Compound & System & Functional & Remark & Result \\
\hline
clean (0001) surface of ruthenium & reaction Hf(NEtMe)4 → C12H31HfN4* + H* (by C-H scission; Hf(NEtMe)4 = tetrakis(ethylmethylamido)hafnium) at a full inhibitor layer of 3-hexyne (bound by hexyne → C6H9* + ½ H2; 3.2 per nm²), less one molecule per cell,, 1.57 nm² surface unit cell, gas-phase pressure of 10 Pa & transition-state theory on r²SCAN+rVV10 & not checked against measurements; a product has no bond to the surface, and might desorb; an unconfirmed saddle; with estimated vibrations & log10 of the rate constant of the reverse reaction in s⁻¹ at 250 °C 8.5 \\
clean C54-TiSi$_{2}$(001) & reaction MoO2Cl2 → MoO2Cl* + Cl* at a full inhibitor layer of acetylacetone (enol) (bound by Hacac → C5H7O2* + H*; 2.6 per nm²), 1.57 nm² surface unit cell, gas-phase pressure of 10 Pa & transition-state theory on rev-vdW-DF2//r²SCAN+rVV10 & not checked against measurements; from a constrained structure, not a true saddle; other bonds change too; the inhibitors move aside, over an unknown barrier; the slab has a lower form; the top may be a constrained point on the way into the layer; with estimated vibrations & log10 of the rate constant of the reverse reaction in s⁻¹ at 400 °C 6.8 \\
bare Cu(111) & reaction C4H10O3P* + H2O → BuPO3H2 + OH* at a full inhibitor layer of butylphosphonic acid (bound by BuPO3H2 → PC4H10O3* + ½ H2; 5.4 per nm²), 1.48 nm² cell, gas at 10 Pa & transition-state theory on rev-vdW-DF2//r²SCAN+rVV10 & r2SCAN+rVV10 missed its lab check on layers' densities and losses; other bonds change too & log10 of the rate constant of the reverse reaction in s⁻¹ at 250 °C 8.6; k$_{B}$ T² d ln k$_{des}$/dT for the gaseous product at 250 °C 1.18 eV; log10 of the rate coefficient for desorption of the gaseous product in s⁻¹ at 250 °C 9.6; log10 of the fraction of impinging molecules that react at 250 °C -10.9 \\
a-HfO$_{2}$ slab with 6.7 surface OH per nm² & reaction O-H* + BuCHCH2 → O-(BuCHCH2·H)* (BuCHCH2 = 1-hexene), 1.19 nm² surface unit cell, gas-phase pressure of 10 Pa & transition-state theory on HSE06-D3(BJ)//r²SCAN+rVV10 & r2SCAN+rVV10 missed its lab check on sticking probabilities; includes a surface proton's move; one patch of a glass that a learned potential made & log10 of the rate constant of the reverse reaction in s⁻¹ at 250 °C -2.6 \\
a-SiO$_{2}$ slab with 4.1 surface OH per nm² & reaction O-H* + HfCp(NMe2)3 → O-Hf(C5H5)(NMe2)2* + HNMe2 (HfCp(NMe2)3 = (cyclopentadienyl)tris(dimethylamido)hafnium) at a full inhibitor layer of 1,3-dimethylimidazol-2-ylidene (bound by IMe + H* → C5H9N2*; 0.7 per nm²), 1.45 nm² surface unit cell, gas-phase pressure of 10 Pa & transition-state theory on optB88-vdW//r²SCAN+rVV10 & not checked against measurements; an unconfirmed saddle; one patch of a glass that a learned potential made; the slab has a lower form; with estimated vibrations & log10 of the rate constant of the reverse reaction in s⁻¹ at 250 °C 5.4; log10 of the fraction of impinging molecules that react at 250 °C 0.0 \\
clean (110) surface of tungsten & reaction Hf(NMe2)4 → C8H23HfN4* + H* (by C-H scission; Hf(NMe2)4 = tetrakis(dimethylamido)hafnium) at a full inhibitor layer of methanesulfonic acid (bound by MeSO3H → CH3SO3* + ½ H2; 6.1 per nm²), 1.48 nm² surface unit cell, gas-phase pressure of 10 Pa & transition-state theory on r²SCAN+rVV10 & not checked against measurements; a product has no bond to the surface, and might desorb; an inhibitor lifts off the surface, over an unknown barrier; an unconfirmed saddle; includes a rearrangement of the surface; the inhibitors move aside, over an unknown barrier; with estimated vibrations & log10 of the rate constant of the reverse reaction in s⁻¹ at 250 °C 3.2 \\
clean (110) surface of molybdenum & reaction Mo-[C3H7Si]* + MoCl5 → Mo-MoCl4* + [C3H7Si]Cl at a full inhibitor layer of trichloro(propyl)silane (bound by Si(nPr)Cl3 → SiC3H7* + 3 Cl*; 2.0 per nm²), 1.54 nm² surface unit cell, gas-phase pressure of 10 Pa & transition-state theory on optB88-vdW//r²SCAN+rVV10 & not checked against measurements; a higher saddle may lie on the way; from a constrained structure, not a true saddle; other bonds change too; with estimated vibrations & log10 of the rate constant of the reverse reaction in s⁻¹ at 400 °C 3.8 \\
TiN(100) (clean surface) & reaction Ru(dmbd)(CO)3 → Ru(dmbd)(CO)2* + CO* (Ru(dmbd)(CO)3 = tricarbonyl(2,3-dimethylbutadiene)ruthenium) at a full inhibitor layer of ethanol (bound by EtOH → C2H5O* + ½ H2; 6.7 per nm²), less one molecule per cell,, 1.78 nm² surface unit cell, gas-phase pressure of 10 Pa & transition-state theory on rev-vdW-DF2//r²SCAN+rVV10 & not checked against measurements; with estimated vibrations & log10 of the rate constant of the reverse reaction in s⁻¹ at 250 °C 2.6 \\
Cu2O(100) with 5.6 bridging OH per nm² (a model of copper's native oxide) & reaction HfI4 → HfI3* + I* (with one of the surface's OH pulled off it and onto the Hf in the product's settled form), 1.43 nm² cell, gas at 10 Pa & transition-state theory on HSE06-D3(BJ)//r²SCAN+rVV10 & r2SCAN+rVV10 missed its lab check on sticking probabilities; a lower path may exist; the saddle covers only part of the step & log10 of the rate constant of the reverse reaction in s⁻¹ at 250 °C -1.3; log10 of the fraction of impinging molecules that react at 250 °C 0.0 \\
a-Al$_{2}$O$_{3}$ (7.2 OH/nm²) after the reaction O-H* + Ru(EtCp)2 → O-Ru(EtCp)* + EtCpH & reaction Ru(EtCp)* + H2 → RuH(EtCp)* + H* (with that H on an atom that held the fragment), 1.11 nm² surface unit cell, gas-phase pressure of 10 Pa & transition-state theory on r²SCAN+rVV10 & not checked against measurements; one patch of a glass that a learned potential made; the slab has a lower form & log10 of the rate constant of the reverse reaction in s⁻¹ at 250 °C 9.1 \\
a-InGaZnO$_{4}$ slab with 6.9 surface OH per nm² & reaction O-H* + HfCl4 → O-HfCl3* + HCl, 1.16 nm² surface unit cell, gas-phase pressure of 10 Pa & transition-state theory on HSE06-D3(BJ)//r²SCAN+rVV10 & r2SCAN+rVV10 missed its lab check on sticking probabilities; one patch of a glass that a learned potential made; the slab has a lower form & log10 of the rate constant of the reverse reaction in s⁻¹ at 250 °C 10.8; log10 of the fraction of impinging molecules that react at 250 °C 0.0 \\
amorphous Si$_{3}$N$_{4}$ film surface with NH$_{2}$ and NH site densities of 4.3 and 4.3 nm⁻², respectively & reaction N-H* + Mo(NMe2)4 → N-Mo(NMe2)3* + HNMe2 (Mo(NMe2)4 = tetrakis(dimethylamido)molybdenum) at a full inhibitor layer of acetylacetone (enol) (bound by Hacac + NH2* → C5H7O2* + NH3; 3.4 per nm²), less one molecule per cell,, 1.16 nm² surface unit cell, gas-phase pressure of 10 Pa & transition-state theory on r²SCAN+rVV10 & not checked against measurements; its edge-sharing tetrahedra may be unusually reactive; its electronic state is in doubt; one patch of a glass that a learned potential made; the slab has a lower form; with estimated vibrations & log10 of the rate constant of the reverse reaction in s⁻¹ at 250 °C 2.6 \\
clean (111) surface of platinum & reaction [C2H3O2]* + MoCl5 → Cl* + [C2H3O2]MoCl4* at a full inhibitor layer of acetic acid (bound by AcOH → C2H3O2* + ½ H2; 7.2 per nm²), 1.67 nm² surface unit cell, gas-phase pressure of 10 Pa & transition-state theory on r²SCAN+rVV10 & not checked against measurements; a product has no bond to the surface, and might desorb; an unconfirmed saddle; each molecule is taken to wait as the bound ion; with estimated vibrations & log10 of the rate constant of the reverse reaction in s⁻¹ at 400 °C -6.7 \\
w-CoO(0001) with a bridging OH density of 5.7 × 10¹⁴ cm⁻² (Co native oxide model) & reaction MoF6 → MoF5* + F*, 1.40 nm² surface unit cell, gas-phase pressure of 10 Pa & transition-state theory on r²SCAN+rVV10 & this method missed its lab check on sticking probabilities; a higher saddle may lie on the way; a lower path may exist; a structure isn't fully relaxed; other bonds change too; the saddle may be that of another motion & log10 of the rate constant of the reverse reaction in s⁻¹ at 250 °C 3.5 \\
a-Ta$_{2}$O$_{5}$ slab with 4.7 surface OH per nm² & reaction [C4H9S]* + MoCl5 → Cl* + [C4H9S]MoCl4 at a full inhibitor layer of butanethiol (bound by BuSH + OH* → C4H9S* + H2O; 3.1 per nm²), 1.27 nm² surface unit cell, gas-phase pressure of 10 Pa & transition-state theory on r²SCAN+rVV10 & not checked against measurements; a higher saddle may lie on the way; from a constrained structure, not a true saddle; in the adsorbed product the ligand only bridges to the surface; one patch of a glass that a learned potential made; the products lie above the transition state; the slab has a lower form; with estimated vibrations & log10 of the rate constant of the reverse reaction in s⁻¹ at 400 °C 12.4 \\
amorphous MoO3 with 4.1 OH per nm² (a model of molybdenum's native oxide) & reaction O-H* + Ru(tmm)(CO)3 → O-Ru(CO)3(tmm·H)* (Ru(tmm)(CO)3 = tricarbonyl(trimethylenemethane)ruthenium), 1.46 nm² cell, gas at 10 Pa & transition-state theory on ωB97M-V//r²SCAN+rVV10 & r2SCAN+rVV10 missed its lab check on sticking probabilities; one patch of a glass that a learned potential made & log10 of the rate constant of the reverse reaction in s⁻¹ at 250 °C -0.9 \\
a-Si$_{2}$N$_{2}$O surface with 1.7 NH$_{2}$ nm⁻², 3.4 OH nm⁻² and 3.4 NH nm⁻² & reaction O-H* + HfCl4 → O-HfCl3* + HCl, 1.18 nm² surface unit cell, gas-phase pressure of 10 Pa & transition-state theory on HSE06-D3(BJ)//r²SCAN+rVV10 & r2SCAN+rVV10 missed its lab check on sticking probabilities; its edge-sharing tetrahedra may be unusually reactive; one patch of a glass that a learned potential made; the adsorbed by-product has given its proton to another atom; the saddle may be that of another motion; the slab has a lower form & log10 of the rate constant of the reverse reaction in s⁻¹ at 250 °C 10.9 \\
wurtzite-phase ZnO(0001) hydroxylated to a coverage of 5.6 bridge-bonded OH per nm² & reaction O-H* + Hf(NMe2)4 → O-Hf(NMe2)3* + HNMe2 (Hf(NMe2)4 = tetrakis(dimethylamido)hafnium), 1.08 nm² surface unit cell, gas-phase pressure of 10 Pa & transition-state theory on rev-vdW-DF2//r²SCAN+rVV10 & this method missed its lab check on sticking probabilities; crowded by its periodic images; the polar slab has an unscreened field & log10 of the rate constant of the reverse reaction in s⁻¹ at 250 °C 6.2; log10 of the fraction of impinging molecules that react at 250 °C 0.0 \\